{"formula": "Co82Hf18 glass", "xc": "r2SCAN", "remark": "a learned potential made the glass; some cells are partly ordered", "vibrational specific heat (harmonic, T = 500 K) [J g⁻¹ K⁻¹]": 0.302, "vibrational specific heat (harmonic, T = 600 K) [J g⁻¹ K⁻¹]": 0.305}
{"formula": "Ge21As22Se51S6 glass", "xc": "r2SCAN+rVV10", "remark": "a learned potential made the glass", "vibrational specific heat (harmonic, T = 100 K) [J g⁻¹ K⁻¹]": 0.223, "vibrational specific heat (harmonic, T = 150 K) [J g⁻¹ K⁻¹]": 0.271, "vibrational specific heat (harmonic, T = 200 K) [J g⁻¹ K⁻¹]": 0.296, "vibrational specific heat (harmonic, T = 250 K) [J g⁻¹ K⁻¹]": 0.309, "vibrational specific heat (harmonic, T = 300 K) [J g⁻¹ K⁻¹]": 0.317, "vibrational specific heat (harmonic, T = 400 K) [J g⁻¹ K⁻¹]": 0.326}
{"formula": "amorphous Zr39Ti35Si26 oxide", "xc": "r2SCAN+rVV10", "remark": "a learned potential made the glass", "vibrational specific heat (harmonic, T = 500 K) [J g⁻¹ K⁻¹]": 0.700, "vibrational specific heat (harmonic, T = 600 K) [J g⁻¹ K⁻¹]": 0.731}
{"formula": "Si56H44 glass (1.948 g/cc)", "xc": "r2SCAN+rVV10", "remark": "a learned potential made the glass", "vibrational specific heat (harmonic, T = 100 K) [J g⁻¹ K⁻¹]": 0.340, "vibrational specific heat (harmonic, T = 150 K) [J g⁻¹ K⁻¹]": 0.525, "vibrational specific heat (harmonic, T = 200 K) [J g⁻¹ K⁻¹]": 0.689, "vibrational specific heat (harmonic, T = 250 K) [J g⁻¹ K⁻¹]": 0.820, "vibrational specific heat (harmonic, T = 300 K) [J g⁻¹ K⁻¹]": 0.922, "vibrational specific heat (harmonic, T = 400 K) [J g⁻¹ K⁻¹]": 1.06}
{"formula": "Si23As27Se50 glass", "xc": "r2SCAN+rVV10", "remark": "a learned potential made the glass", "vibrational specific heat (harmonic, T = 500 K) [J g⁻¹ K⁻¹]": 0.363, "vibrational specific heat (harmonic, T = 600 K) [J g⁻¹ K⁻¹]": 0.367}
{"formula": "Ta40Ti36Si24 glass", "xc": "r2SCAN", "remark": "a learned potential made the glass", "vibrational specific heat (harmonic, T = 100 K) [J g⁻¹ K⁻¹]": 0.143, "vibrational specific heat (harmonic, T = 150 K) [J g⁻¹ K⁻¹]": 0.188, "vibrational specific heat (harmonic, T = 200 K) [J g⁻¹ K⁻¹]": 0.212, "vibrational specific heat (harmonic, T = 250 K) [J g⁻¹ K⁻¹]": 0.227, "vibrational specific heat (harmonic, T = 300 K) [J g⁻¹ K⁻¹]": 0.235, "vibrational specific heat (harmonic, T = 400 K) [J g⁻¹ K⁻¹]": 0.245}
{"formula": "Si75C25 glass (2.384 g/cc)", "xc": "r2SCAN+rVV10", "remark": "a learned potential made the glass", "vibrational specific heat (harmonic, T = 500 K) [J g⁻¹ K⁻¹]": 0.905, "vibrational specific heat (harmonic, T = 600 K) [J g⁻¹ K⁻¹]": 0.941}
{"formula": "Sb59Te12S29 glass", "xc": "r2SCAN+rVV10", "remark": "a learned potential made the glass", "vibrational specific heat (harmonic, T = 500 K) [J g⁻¹ K⁻¹]": 0.254, "vibrational specific heat (harmonic, T = 600 K) [J g⁻¹ K⁻¹]": 0.256}
{"formula": "Co59Zr11B30 glass", "xc": "r2SCAN", "remark": "a learned potential made the glass", "vibrational specific heat (harmonic, T = 500 K) [J g⁻¹ K⁻¹]": 0.482, "vibrational specific heat (harmonic, T = 600 K) [J g⁻¹ K⁻¹]": 0.493}
{"formula": "(HfO2)0.571(SiO2)0.254(Al2O3)0.058(MgO)0.116 glass", "xc": "r2SCAN+rVV10", "remark": "a learned potential made the glass", "vibrational specific heat (harmonic, T = 100 K) [J g⁻¹ K⁻¹]": 0.141, "vibrational specific heat (harmonic, T = 150 K) [J g⁻¹ K⁻¹]": 0.215, "vibrational specific heat (harmonic, T = 200 K) [J g⁻¹ K⁻¹]": 0.276, "vibrational specific heat (harmonic, T = 250 K) [J g⁻¹ K⁻¹]": 0.323, "vibrational specific heat (harmonic, T = 300 K) [J g⁻¹ K⁻¹]": 0.360, "vibrational specific heat (harmonic, T = 400 K) [J g⁻¹ K⁻¹]": 0.410}
{"formula": "(ZnO)0.66(HfO2)0.17(SnO2)0.17 glass", "xc": "r2SCAN+rVV10", "remark": "a learned potential made the glass", "vibrational specific heat (harmonic, T = 500 K) [J g⁻¹ K⁻¹]": 0.461, "vibrational specific heat (harmonic, T = 600 K) [J g⁻¹ K⁻¹]": 0.474}
{"formula": "amorphous Al53Si29B18 oxide", "xc": "r2SCAN+rVV10", "remark": "a learned potential made the glass", "vibrational specific heat (harmonic, T = 100 K) [J g⁻¹ K⁻¹]": 0.259, "vibrational specific heat (harmonic, T = 150 K) [J g⁻¹ K⁻¹]": 0.422, "vibrational specific heat (harmonic, T = 200 K) [J g⁻¹ K⁻¹]": 0.564, "vibrational specific heat (harmonic, T = 250 K) [J g⁻¹ K⁻¹]": 0.684, "vibrational specific heat (harmonic, T = 300 K) [J g⁻¹ K⁻¹]": 0.784, "vibrational specific heat (harmonic, T = 400 K) [J g⁻¹ K⁻¹]": 0.931}
{"formula": "amorphous Si59H29C12 at 2.250 g/cm³", "xc": "r2SCAN+rVV10", "remark": "a learned potential made the glass; the alloy has partly unmixed", "vibrational specific heat (harmonic, T = 500 K) [J g⁻¹ K⁻¹]": 1.02, "vibrational specific heat (harmonic, T = 600 K) [J g⁻¹ K⁻¹]": 1.08}
{"formula": "amorphous Hf46La39Ta15 oxide", "xc": "r2SCAN+rVV10", "remark": "a learned potential made the glass", "vibrational specific heat (harmonic, T = 500 K) [J g⁻¹ K⁻¹]": 0.337, "vibrational specific heat (harmonic, T = 600 K) [J g⁻¹ K⁻¹]": 0.346}
{"formula": "Cu74Ti26 glass", "xc": "r2SCAN", "remark": "a learned potential made the glass; some cells are partly ordered", "vibrational specific heat (harmonic, T = 100 K) [J g⁻¹ K⁻¹]": 0.257, "vibrational specific heat (harmonic, T = 150 K) [J g⁻¹ K⁻¹]": 0.330, "vibrational specific heat (harmonic, T = 200 K) [J g⁻¹ K⁻¹]": 0.364, "vibrational specific heat (harmonic, T = 250 K) [J g⁻¹ K⁻¹]": 0.383, "vibrational specific heat (harmonic, T = 300 K) [J g⁻¹ K⁻¹]": 0.393, "vibrational specific heat (harmonic, T = 400 K) [J g⁻¹ K⁻¹]": 0.404}
{"formula": "Fe72Zr13Si15 glass", "xc": "r2SCAN", "remark": "a learned potential made the glass", "vibrational specific heat (harmonic, T = 500 K) [J g⁻¹ K⁻¹]": 0.428, "vibrational specific heat (harmonic, T = 600 K) [J g⁻¹ K⁻¹]": 0.433}
{"formula": "(Ta2O5)0.302(HfO2)0.561(Al2O3)0.137 glass", "xc": "r2SCAN+rVV10", "remark": "a learned potential made the glass", "vibrational specific heat (harmonic, T = 500 K) [J g⁻¹ K⁻¹]": 0.368, "vibrational specific heat (harmonic, T = 600 K) [J g⁻¹ K⁻¹]": 0.382}
{"formula": "(HfO2)0.46(BaO)0.391(La2O3)0.149 glass", "xc": "r2SCAN+rVV10", "remark": "a learned potential made the glass", "vibrational specific heat (harmonic, T = 100 K) [J g⁻¹ K⁻¹]": 0.152, "vibrational specific heat (harmonic, T = 150 K) [J g⁻¹ K⁻¹]": 0.207, "vibrational specific heat (harmonic, T = 200 K) [J g⁻¹ K⁻¹]": 0.246, "vibrational specific heat (harmonic, T = 250 K) [J g⁻¹ K⁻¹]": 0.273, "vibrational specific heat (harmonic, T = 300 K) [J g⁻¹ K⁻¹]": 0.292, "vibrational specific heat (harmonic, T = 400 K) [J g⁻¹ K⁻¹]": 0.315}
{"formula": "amorphous Ge20Te30S25Se25", "xc": "r2SCAN+rVV10", "remark": "a learned potential made the glass", "vibrational specific heat (harmonic, T = 500 K) [J g⁻¹ K⁻¹]": 0.302, "vibrational specific heat (harmonic, T = 600 K) [J g⁻¹ K⁻¹]": 0.304}
{"formula": "amorphous Ge37Si18Se45", "xc": "r2SCAN+rVV10", "remark": "a learned potential made the glass", "vibrational specific heat (harmonic, T = 100 K) [J g⁻¹ K⁻¹]": 0.225, "vibrational specific heat (harmonic, T = 150 K) [J g⁻¹ K⁻¹]": 0.279, "vibrational specific heat (harmonic, T = 200 K) [J g⁻¹ K⁻¹]": 0.310, "vibrational specific heat (harmonic, T = 250 K) [J g⁻¹ K⁻¹]": 0.328, "vibrational specific heat (harmonic, T = 300 K) [J g⁻¹ K⁻¹]": 0.339, "vibrational specific heat (harmonic, T = 400 K) [J g⁻¹ K⁻¹]": 0.352}
{"formula": "(SnO2)0.726(Ga2O3)0.19(ZnO)0.083 glass", "xc": "r2SCAN+rVV10", "remark": "a learned potential made the glass", "vibrational specific heat (harmonic, T = 500 K) [J g⁻¹ K⁻¹]": 0.482, "vibrational specific heat (harmonic, T = 600 K) [J g⁻¹ K⁻¹]": 0.498}
{"formula": "B5C95 glass (3.021 g/cc)", "xc": "r2SCAN+rVV10", "remark": "a learned potential made the glass", "vibrational specific heat (harmonic, T = 100 K) [J g⁻¹ K⁻¹]": 0.0580, "vibrational specific heat (harmonic, T = 150 K) [J g⁻¹ K⁻¹]": 0.169, "vibrational specific heat (harmonic, T = 200 K) [J g⁻¹ K⁻¹]": 0.325, "vibrational specific heat (harmonic, T = 250 K) [J g⁻¹ K⁻¹]": 0.501, "vibrational specific heat (harmonic, T = 300 K) [J g⁻¹ K⁻¹]": 0.680, "vibrational specific heat (harmonic, T = 400 K) [J g⁻¹ K⁻¹]": 1.00}
{"formula": "(ZrO2)0.597(HfO2)0.298(Al2O3)0.105 glass", "xc": "r2SCAN+rVV10", "remark": "a learned potential made the glass", "vibrational specific heat (harmonic, T = 100 K) [J g⁻¹ K⁻¹]": 0.152, "vibrational specific heat (harmonic, T = 150 K) [J g⁻¹ K⁻¹]": 0.240, "vibrational specific heat (harmonic, T = 200 K) [J g⁻¹ K⁻¹]": 0.310, "vibrational specific heat (harmonic, T = 250 K) [J g⁻¹ K⁻¹]": 0.363, "vibrational specific heat (harmonic, T = 300 K) [J g⁻¹ K⁻¹]": 0.402, "vibrational specific heat (harmonic, T = 400 K) [J g⁻¹ K⁻¹]": 0.452}
{"formula": "(MgO)0.45(HfO2)0.31(ZrO2)0.24 glass", "xc": "r2SCAN+rVV10", "remark": "a learned potential made the glass", "vibrational specific heat (harmonic, T = 500 K) [J g⁻¹ K⁻¹]": 0.503, "vibrational specific heat (harmonic, T = 600 K) [J g⁻¹ K⁻¹]": 0.520}
{"formula": "Si0.81La0.14Al0.05O0.655N0.833 glass", "xc": "r2SCAN+rVV10", "remark": "a learned potential made the glass", "vibrational specific heat (harmonic, T = 100 K) [J g⁻¹ K⁻¹]": 0.182, "vibrational specific heat (harmonic, T = 150 K) [J g⁻¹ K⁻¹]": 0.300, "vibrational specific heat (harmonic, T = 200 K) [J g⁻¹ K⁻¹]": 0.404, "vibrational specific heat (harmonic, T = 250 K) [J g⁻¹ K⁻¹]": 0.493, "vibrational specific heat (harmonic, T = 300 K) [J g⁻¹ K⁻¹]": 0.567, "vibrational specific heat (harmonic, T = 400 K) [J g⁻¹ K⁻¹]": 0.677}
{"formula": "(ZnO)0.596(In2O3)0.242(SnO2)0.161 glass", "xc": "r2SCAN+rVV10", "remark": "a learned potential made the glass", "vibrational specific heat (harmonic, T = 500 K) [J g⁻¹ K⁻¹]": 0.470, "vibrational specific heat (harmonic, T = 600 K) [J g⁻¹ K⁻¹]": 0.482}
{"formula": "Ge29Si13Te42Se16 glass", "xc": "r2SCAN+rVV10", "remark": "a learned potential made the glass", "vibrational specific heat (harmonic, T = 100 K) [J g⁻¹ K⁻¹]": 0.193, "vibrational specific heat (harmonic, T = 150 K) [J g⁻¹ K⁻¹]": 0.226, "vibrational specific heat (harmonic, T = 200 K) [J g⁻¹ K⁻¹]": 0.243, "vibrational specific heat (harmonic, T = 250 K) [J g⁻¹ K⁻¹]": 0.253, "vibrational specific heat (harmonic, T = 300 K) [J g⁻¹ K⁻¹]": 0.259, "vibrational specific heat (harmonic, T = 400 K) [J g⁻¹ K⁻¹]": 0.265}
{"formula": "amorphous Sb19Ge18Se45Te18", "xc": "r2SCAN+rVV10", "remark": "a learned potential made the glass", "vibrational specific heat (harmonic, T = 500 K) [J g⁻¹ K⁻¹]": 0.259, "vibrational specific heat (harmonic, T = 600 K) [J g⁻¹ K⁻¹]": 0.261}
{"formula": "(SnO2)0.713(In2O3)0.149(ZnO)0.138 glass", "xc": "r2SCAN+rVV10", "remark": "a learned potential made the glass", "vibrational specific heat (harmonic, T = 100 K) [J g⁻¹ K⁻¹]": 0.164, "vibrational specific heat (harmonic, T = 150 K) [J g⁻¹ K⁻¹]": 0.241, "vibrational specific heat (harmonic, T = 200 K) [J g⁻¹ K⁻¹]": 0.301, "vibrational specific heat (harmonic, T = 250 K) [J g⁻¹ K⁻¹]": 0.345, "vibrational specific heat (harmonic, T = 300 K) [J g⁻¹ K⁻¹]": 0.378, "vibrational specific heat (harmonic, T = 400 K) [J g⁻¹ K⁻¹]": 0.419}
{"formula": "Ga₀.₃₉Sn₀.₃₂In₀.₂₉O₁.₆₆ glass", "xc": "r2SCAN+rVV10", "remark": "a learned potential made the glass", "vibrational specific heat (harmonic, T = 500 K) [J g⁻¹ K⁻¹]": 0.474, "vibrational specific heat (harmonic, T = 600 K) [J g⁻¹ K⁻¹]": 0.490}
{"formula": "W62B38 glass", "xc": "r2SCAN", "remark": "a learned potential made the glass", "vibrational specific heat (harmonic, T = 100 K) [J g⁻¹ K⁻¹]": 0.0972, "vibrational specific heat (harmonic, T = 150 K) [J g⁻¹ K⁻¹]": 0.126, "vibrational specific heat (harmonic, T = 200 K) [J g⁻¹ K⁻¹]": 0.146, "vibrational specific heat (harmonic, T = 250 K) [J g⁻¹ K⁻¹]": 0.161, "vibrational specific heat (harmonic, T = 300 K) [J g⁻¹ K⁻¹]": 0.172, "vibrational specific heat (harmonic, T = 400 K) [J g⁻¹ K⁻¹]": 0.186}
{"formula": "(HfO2)0.788(Sc2O3)0.212 glass", "xc": "r2SCAN+rVV10", "remark": "a learned potential made the glass", "vibrational specific heat (harmonic, T = 500 K) [J g⁻¹ K⁻¹]": 0.391, "vibrational specific heat (harmonic, T = 600 K) [J g⁻¹ K⁻¹]": 0.404}